According to r2SCAN, double half-Heusler Ti2FeNiSb2 has an energy of formation of -0.6 eV/atom. According to r2SCAN, Fr2NaAsI6 in Fm-3m has a volume of 44 Å³/atom. At the r2SCAN level, CrB-type YGe shows an energy of formation of -1.0 eV/atom. At the r2SCAN level, CsLiAu2Cd in #119 shows an energy of formation of -0.3 eV/atom.